According to DFT-LDA, Ac2ZnSn [Fm-3m] has a V/N of 30 A^3/atom.